Crystal; Symmetry; Theory; Remark; ΔE_f [eV per atom]
TiHfN2O; I4mm; MS-B86bl; -; -1.99
AgTeS2; Pmn2_1; DFT (LDA); doubtful: it includes the strain energy of another functional's geometry; -0.01